Calculated properties

[hybrid DFT (HSE06)] tetragonal WIr2In (space group P4/mmm): N(E) within ~0.4 eV of E_F = 0.372 states/eV per atom
[DFT (PBEsol)] Sc2InSe (space group R-3m), (11-20) surface, 3.6 Å film: surface energy σ = 1.1 J m-2
[optB88-vdW] BaIr2Sn2 (space group P4/nmm), (100) surface, 9.1 Å film: workfunction = 3.7 eV
[DFT (r2SCAN)] Ba2Au2Sn (space group Immm), (010) surface, 9.6 Å film: surface energy σ = 0.5 J m-2
[DFT (PBEsol)] stannite Cu2ZnGeS4 (space group I-42m), point defect Cl_S, 3.12% Cl (remark: doubtful: the moment doesn't fit the electron count, so bands are partly filled on this k-mesh): total spin moment per cell = 0.752 μB, highest spin moment of any atom = 0.135 μB
[PET-OMAD-S (machine-learned potential)] tetragonal Li2AgPSe4 (space group I-42m): average volume per atom = 23 Å³ per atom
[TM] Ba2Au3Si (space group Pmm2), neutral Au vacancy (next to 2 Si), 24-atom cell: N(E) within ~0.4 eV of E_F = 0.604 states/eV per atom
[MACE-MPA-0 (machine-learned potential)] rhombohedral Sr2RhGa (11-20) surface (space group R3m), 6.4 Å film: surface energy σ = 0.6 J m-2
[DFT-LDA] tetragonal Y5PtAu4 (space group P4/mmm): N(E) within ~0.2 eV of E_F = 0.624 states/eV per atom
[BEEF-vdW] monoclinic MgSc6Ir5 (space group C2/m), point defect Pt_Ir (site 1 of 3), 1 in 10 (remark: doubtful: it includes the strain energy of another functional's geometry): substitution energy = -0.3 eV
[SevenNet-l3i5+D3(BJ) (machine-learned potential)] rhombohedral CdGeO3 (space group R-3c): Voigt–Reuss–Hill shear modulus = 64.50 GPa, VRH Young's modulus = 174.0 GPa, highest Γ-point phonon frequency of the simulation cell = 724.9 1/cm, Poisson's ratio ν_H in the Hill approximation = 0.349, polycrystalline P-wave velocity = 6.179 km s⁻¹, transverse sound velocity v_t of the polycrystalline aggregate = 2.974 km s⁻¹ [observed: CdGeO3 (garnet): longitudinal speed of sound = 5.77 km/s (polycrystal, sample density 6.50 g/cm3), transverse speed of sound = 2.95 km/s (polycrystal, sample density 6.50 g/cm3)]
[DFT (r2SCAN)] hexagonal LaPt2Zn3 (space group P6/mmm), point defect Ag_Zn, 1 in 18 (remark: doubtful): substitution energy = 0.5 eV
[HSE12] monoclinic InAl3B4As8 (space group Cm): N(E) within ~0.4 eV of E_F = 0.019 states/eV per atom
[PET-MAD-S 1.6 (machine-learned potential)] tetragonal TlAlPo2 (space group I4/mcm): C44 = 12.52 GPa, Poisson's ratio ν_H in the Hill approximation = 0.289, polycrystalline P-wave velocity = 2.214 km s⁻¹, transverse sound velocity v_t of the polycrystalline aggregate = 1.205 km s⁻¹, Debye temperature from elastic constants = 122.7 K
[r²SCAN+D3(BJ)] Mo3ReSe8 (space group Imm2), As substituting for Se (site 4 of 4), 1 in 16: N(E) within ~0.4 eV of E_F = 0.203 states/eV per atom
[PBEsol+DMFT] L21 MgNi2Sb, point defect Ag_Ni, 1 in 16: maximum PM-phase persistent d-shell moment = 0.051 μB, instantaneous d-shell moment (maximum over sites) = 0.864 μB
[DFT (r2SCAN)] orthorhombic Sc3CAs (space group Cmcm), point defect La_Sc (14-fold site), 5.56% La: cell parameter a = 3.569 Å, lattice constant b = 11.26 Å, lattice parameter c = 8.853 Å, average bond length at the dopant site (2 nearest neighbors) = 2.467 Å, relative change in mean atomic volume = 2.681 %
[PET-OMAD-S (machine-learned potential)] BaInSb (space group Pnma): average volume per atom = 35 Å³ per atom
[hybrid DFT (HSE06)] monoclinic LiFeW2O8 (space group C2/c), neutral point defect V_W, 48-atom cell, from the pure elements (remark: not the ground state; doubtful: it includes the strain energy of another functional's geometry): energy of formation = 18.2 eV
[DFT (r2SCAN)] monoclinic Ba4Bi2O (space group P2_1/m), neutral point defect V_Bi (11-fold site), 28-atom cell: mean outward relaxation of the nearest neighbours around the defect = 0.046 Å, maximum host-atom displacement = 0.356 Å
[DFT (r2SCAN)] tetragonal Nb2MoZn (space group P4/mmm): cell parameter a = 3.281 Å, lattice parameter c = 6.092 Å, crystallographic density D_x = 8.792 g/cm³, mean distance to the closest neighbouring atom = 2.771 Å, minimum interatomic distance = 2.767 Å
[DFT (PBEsol)] tetragonal FePt3 (space group I4/mmm): net spin moment = 0.9 μ_B/atom [observed: FePt3 (disordered fcc, Fm-3m): saturation moment per atom = 1 μB (disordered by cold working, low temperature)]
[PBEsol+D3] In3P2As (space group C2) (remark: doubtful: the gap is so narrow that the bands may be inverted): directionally averaged hole effective mass (harmonic mean) = 0.048 m_e
[r²SCAN+D3(BJ)-ATM] monoclinic Mg3Zn8Ga (space group Cm), neutral point defect V_Zn (site 2 of 6), 36-atom cell: N(E) within ~0.4 eV of E_F = 0.274 states/eV per atom